The reaction O-H* + Ti(OMe)4 → O-Ti(OMe)3* + MeOH (first ligand exchange) on hydroxylated anatase TiO2(001) with 4.7 terminal OH/nm² (1.28 nm² cell) was studied in rev-vdW-DF2//r2SCAN+rVV10 (remark: r2SCAN+rVV10 missed its lab check on barriers; a higher saddle may lie on the way), where its activation barrier (from the adsorbed state) equals 0.67 eV, its transition-state energy (relative to the separated reactants) equals -1.08 eV, its reverse barrier (from the adsorbed products) equals 0.08 eV and its overall barrier (largest rise from any state to a later one, desorption included) equals 0.88 eV.

A Cl atom (in Cl2Si; bonded to Si) of the adsorbed product of the step SiCl3* → SiCl2* + Cl* (earlier: Si2Cl6 dissociates at its bond to SiCl3; SiCl3 = trichlorosilyl) on β-Si3N4 (0001) surface without adsorbates (coverage 0.67 per nm²) was studied in PBEsol ΔSCF on r2SCAN+rVV10 geometries (remark: not checked against measurements; the surface is metastable, as it has a lower form; the product may have lower forms), where its core-level Cl 2p3/2 binding-energy shift (relative to Cl bonded to Si in gaseous Si2Cl6) equals -1.08 eV.

The recoil ejection of N from the surface of pristine Mo(100) after an uptake of 2.5 N atoms nm⁻² (kick along the outward normal to the N atom, which has 5 N-Mo bonds to the surface and is outermost, 0.79 nm² cell at 0 K, one trajectory after a recoil of 7.974 eV) was studied in r2SCAN molecular dynamics, where its rise of the N (at 5.28 fs) equals 0.54 Å, its rise of the N (at 11.43 fs) equals 1.07 Å, its rise of the N (at 18.12 fs) equals 1.50 Å, its rise of the N (at 30 fs) equals 2.02 Å, its rise of the N (at 46.42 fs) equals 2.52 Å and its rise of the N (at 68.87 fs) equals 3.06 Å.

Cl on O's site in amorphous In-Ga-Zn oxide (In:Ga:Zn = 4:2:3) (charge +1, as a chloride ion, with Cl bonded to In at 2.60 Å, In at 2.64 Å, Zn at 2.68 Å, In at 2.69 Å) was studied in DFT (r2SCAN) (remark: a learned potential made the glass), where its highest harmonic wavenumber of the defect's atoms, with the host held equals 258 cm-1 and its Bader charge of that Cl equals -0.66 e.

monolayer α-In2Se3-type In2SSe2 whose planes run S, In, Se, In, Se from the bottom (the polar form is the one with its fourfold metal below, in the reversed form with its fourfold metal above, on the polar form's lattice) was studied in DFT (LDA) (remark: not checked against measurements), where its valence band maximum relative to the vacuum above equals -5.342 eV and its conduction band minimum relative to the vacuum above equals -4.370 eV.

Within hybrid DFT (HSE06), Ir on Zr's site in monoclinic ZrO2 [P21/c] (charge +2, spin 3/2, about C1 symmetry, nucleus: O with 1 Ir at 1.87 Å and 2 Zr at 2.18 to 2.25 Å, 1.87 Å from the atom with the most spin) is found to have a net p spin on the atom (in its PAW sphere) of 0.216 electrons.

gaseous LaCp2(SiH3) (name: bis(cyclopentadienyl)(silyl)lanthanum) was studied in ωB97M-V//ωB97X-D3(BJ), where its La 5d share of the extra electron's orbital in the relaxed anion equals 49 %, its La 6s share of the extra electron's orbital in the relaxed anion equals 26 %, its C 2p share of the extra electron's orbital in the relaxed anion equals 9 %, its share of the extra electron's orbital in the relaxed anion that lies outside the free atoms' occupied shells equals 16 % and its root-mean-square radius of the extra electron's orbital in the relaxed anion equals 2.7 Å.

Ir_In in bixbyite In2O3 [Ia-3] (on the In site with 6 O neighbours at a mean 2.18 Å, net spin 2 μB at charge +2 and 1 μB at charge +1) was studied in DFT (r2SCAN), where its mass-weighted displacement ΔQ between the charge states (+2/+1) equals 1.49 amu^½ Å and its largest displacement of an atom between the charge states (+2/+1) equals 0.11 Å.